compound, space group, functional, volume [Å³/atom]
CaSnSe2, R-3m, r2SCAN, 27
ScRhNi2, P4/mmm, r²SCAN+rVV10, 13
InSbS3, Cmc21, rVV10, 25
Pb2TiS3Se3, P3m1, optPBE-vdW, 25
AgTlS, P4/nmm, LDA, 21
Na2CdSiSeTe3, Cm, HSE06, 31
GaAl2P3, Cmc21, r²SCAN+D3(BJ)-ATM, 20
Ti2MoSn, P4/mmm, optB86b-vdW, 17
NiAs-type barium monoxide, P63/mmc, rigid-ion Morse (force field), 21
MgCN2, R-3m, PET-MAD-S 1.6 (machine-learned potential), 11
In2Al2P3Sb, Cm, PBEsol, 25
VGeS4, I41md, LDA, 18
YScO4, Cm, HSE06, 12
Mg2CuGaSe4, I-42m, r2SCAN, 24
SnPbGe4S2Te4, Cm, r2SCAN, 28
ScIn2Te2S2, Cm, PET-OMat-S (machine-learned potential), 28
NbTaAl, Imma, r2SCAN, 18
CaSnS3, Pnma, r2SCAN, 22
Cu2HgSnTe2Se2, Fmm2, HSE06, 28
ScTiP, P4/nmm, HSEsol, 16
Ta2V2WCr, P4mm, r²SCAN+rVV10, 15
Pb2Hg3Te5, I-4m2, SevenNet-l3i5 (machine-learned potential), 42
aluminium telluride (Al2Te3), Cc, PET-OMat-S (machine-learned potential), 33
HgZn2Te3, P3m1, r2SCAN, 31